Simulation summary

MACE-MPA-0 (machine-learned potential) run on BaSrIn2O6 (space group #225) finished: formation energy = -1.88 eV/atom
GGA-PBEsol run on half-Heusler TiPdGe, biaxial ε∥ = +0.75%, (110) plane finished: lowest optical phonon at the zone centre (negative if imaginary) = 203.5 cm⁻¹